Computed values

SrMg₂Bi₂O₈ (space group R3̄) was studied in MACE-MPA-0 (machine-learned potential), where its B_0 equals 50 GPa.
Within LDA, Bi₄Te₂S (space group R3̄m) is found to have a B_0 of 47 GPa.
TiTaCo₅Pt (space group Pmm2) was studied in PET-OMat-S (machine-learned potential), where its B_0 equals 198 GPa.
Within EAM (force field), Co4AgPd (space group P4/mmm) is found to have a B_0 of 164 GPa.